| formula | symmetry | system | functional | remark | result |
|---|---|---|---|---|---|
| Cu(111) carrying one adatom | - | reaction CuBr(PMe3)* → CuBr(PMe3)(g) at the added Cu atom (originally bonded to 3 Cu), periodic surface cell, 1.37 nm² in area | r2SCAN+rVV10 | not checked against measurements | energy cost of releasing the etch product from the surface into the gas phase 2.28 eV |
| substitutional Sc atom occupying the Li site at the (11-20) wall between 180° domains in R3c LiNbO₃ | - | Y-wall, charge state +2, defect site (0.25, 0.25, 0.25) in rhombohedral coordinates of the non-polar reference structure, 82 Å² wall area per defect | r2SCAN+rVV10 | not checked against measurements | energy barrier for moving the defect-free domain wall over the same wall area 0.212 eV |
| P21/c monoclinic phase of Hf₀.₅Zr₀.₅O₂ with Mg dopants on 3.12% of cation sites and W co-dopants on 3.12% | - | zero external stress, random alloy modelled by one Hf₁₅Zr₁₅MgWO₆₄ SQS | DFT (r2SCAN) | not checked against measurements | computed energy band gap (counting any defect levels) 2.69 eV |
| gaseous GeH3Br⁻ | - | doublet, anion of: bromogermane | ωB97X-D3(BJ) | - | largest H–Ge–H bond angle 105 degrees |
| hydrogenated a-SiCN containing 21 atom % H (Si₄₆N₃₂C₂₆H₂₈ supercell) | - | reaction Si-H + HF → Si-F + H2 of one molecule with one Si-H bond, at one 1.49 Å bond picked as typical, with the attacked Si bonded to H at 1.49, N at 1.87, C at 1.88 and C at 1.98 Å, and the leaving H to 1 Si | transition-state theory on r2SCAN+rVV10 | not checked against measurements; the glass is a bond-switching model; this glass's gap and easiest reactions may be those of defects; may be several orders of magnitude too high; no tunnelling or back reaction | lg k at 25 °C (rate constant k in s⁻¹, reactant molecule already beside the bond) -12.7; log10 of the reaction rate per bond in s⁻¹ at 25 °C, in equilibrium with the gas at 1 bar -12.8 |
| zinc-blende ZnSe | F-43m | - | DFT (r2SCAN) | - | maximum phonon frequency (216-site supercell, no LO-TO splitting) 248 1/cm |
| InGaZnO₄ quenched into the amorphous state at 270 K ps⁻¹ | - | O atom (neighbours Ga at 1.87 Å (which has 3 O), Zn at 2.04 Å (4 O), In at 2.18 Å (5 O), In at 2.29 Å (6 O); 3.25 Å from the defect) at an O vacancy (charge 0; the missing O was bonded to 1 In and 2 Ga; nearest metals Ga at 1.7 Å, In at 2.0 Å, Ga at 2.1 Å, Ga at 3.0 Å and Zn at 3.3 Å), broadening of 1 eV, energy axis shifted so the ZnO peak matches experiment | r2SCAN with half a core hole | not checked against measurements; a learned potential made the glass | peak absorption cross section at the oxygen K edge (1st peak out of 3) 0.64 Mb; O K-edge XAS peak cross-section (peak 2 of 3) 0.97 Mb; maximum cross-section of the 3rd of 3 peaks in the O K-edge absorption spectrum 1.06 Mb |
| Ru(0001) (clean surface) | - | surface Ru atom (bonded to 9 Ru, and to C and Al of the adsorbate; 0.1 Å above the adsorbate-free surface's top heavy atom; one of 2 alike) beside the adsorbed product of the step AlMe3 → AlMe2* + Me*, areal coverage of 0.99 per square nanometer | r2SCAN on r2SCAN+rVV10 geometries | the product may have lower forms | Bader effective charge of ruthenium in the ground state -0.17 e; Bader charge on Ru in the core-hole state, including the charge of the hole -0.42 e |